Compound & Case & Functional & Remark & Principal ¹⁰¹Ru hyperfine value (smallest in size) [MHz] & Principal ¹⁰¹Ru hyperfine value (middle in size) [MHz] & Principal ¹⁰¹Ru hyperfine value (largest in size) [MHz] & Core-polarization part of the isotropic ¹⁰¹Ru hyperfine coupling [MHz] \\
\hline
alpha-Al$_{2}$O$_{3}$ & Ru$_{i}$, charge +3, spin 1/2, about C1 symmetry, nucleus: Ru with 6 O at 1.93 to 2.07 Å and 1 Al at 2.26 Å, part of the defect and with the most spin & hybrid DFT (HSE06) & transition-metal guests' couplings missed their lab check; the orbital term is left out, and may be large & 21.9 & 70.0 & 144 & 21.1 \\